Computed values

MnVO3 in Cmcm | r2SCAN+U | magnetic moment 1.20 μB per atom
Cu2MgO4 in P-1 | LDA | mean atomic volume 10.7 Å3/atom
Pt2Al3 in P6_3/mmc | r²SCAN | mean atomic volume 17.0 Å3/atom
Gd2LuAlS6 in P2_1/c | HSE06 | electronic band gap at the HSE06 level 2.95 eV